formula; space group; case; functional; remark; formation enthalpy [eV/atom]; measured
Sc3Si2N3O4; I-4m2; -; SCAN; doubtful: it includes the strain energy of another functional's geometry; -2.4; -
MnAuSb; P4/nmm; -; LDA; -; 0.3; -
SrAl2SnO6; I-42m; -; MS2; doubtful: it includes the strain energy of another functional's geometry; -2.5; -
ScB5As6; Amm2; -; PET-MAD-S 1.6 (machine-learned potential); doubtful: it includes the strain energy of another functional's geometry; 0.4; -
CuGaO2 (copper gallium oxide); P4mm; -; vdW-DF-C09; -; -0.9; -
cubic lead titanate; Pm-3m; starting from the Pm-3m structure; PBEsol; -; -2.4; PbTiO3 (tetragonal, P4mm): formation enthalpy = -1145.2 kJ/mol (298 K)
Cr2PCl; P-4m2; -; SevenNet-0 (machine-learned potential); -; 0.0; -
SrCd2P2; P-3m1; -; LDA; -; -0.7; -
Pb3SO6; Cmcm; -; rev-vdW-DF2; -; -1.4; Pb3SO6 (P21/m): formation enthalpy = -1373.1 kJ/mol (298 K)
Sm2V2Ni3Ge3; Ibam; -; PBE; -; -0.3; -
Na2Ni3NbO8; R-3m; -; PBE+U; -; -1.6; -
NbVC; P3m1; -; PBE; -; -0.5; -
In2GaPSb2; Imm2; -; PET-OMat-S (machine-learned potential); -; -0.1; -
Ti2Al3C4; P63/mmc; -; PBE; -; -0.4; -
ZnSnO3; R32; -; PBEsol; -; -1.6; -
ordered PbSi0.5Ge1.5; P3m1; -; r2SCAN; -; 0.2; -
HgTl2Te4; I-4; -; LAK; doubtful: it includes the strain energy of another functional's geometry; -0.1; -
Mo3ReS5Se3; Cm; -; PBE+D3(BJ); -; -0.7; -
CdSb2TiS6; R3; -; PBEsol; -; -0.6; -
NaMgNdHg; F-43m; -; PBEsol; not the ground state; -0.1; -
ordered PbZr0.5Ti0.5O3; P4/mmm; initial symmetry P4/mmm; MACE-MPA-0 (machine-learned potential); -; -2.5; -
MnZnSeTe; P3m1; -; PET-OMat-S (machine-learned potential); not the ground state; -0.2; -
InGa2N3; Cm; -; PET-MAD-S 1.6 (machine-learned potential); -; -0.4; -
ZnPbO2; P4mm; -; rev-vdW-DF2; -; -1.2; -
Nb3Co3GeSi2; P-6; -; AM05; -; -0.6; -
TaNb3P4; Cc; Cc order with 50% unlike pairs; PBE+rVV10L; doubtful: it includes the strain energy of another functional's geometry; -1.0; -
pyrochlore cadmium pyrotantalate; -; -; PBEsol; -; -2.3; -
InAuN2; R-3m; -; PET-MAD-S 1.6 (machine-learned potential); -; 1.0; -
ordered Ba0.5Sr0.5ZrSe3; P-6m2; -; PBE; -; -1.5; -
NbZr2Mo3N6; P3m1; -; r2SCAN; -; -0.9; -
Al3AsBi2; P3m1; -; r2SCAN; -; -0.1; -
BaSrAl8; Cmmm; -; PBEsol; doubtful: it includes the strain energy of another functional's geometry; -0.2; -